Q: What does r2SCAN+U+rVV10 give for CsYCuBr6 (space group P1)?
A: The distance to the convex hull is 56 meV per atom and the volumetric mass density is 4.28 g cm⁻³.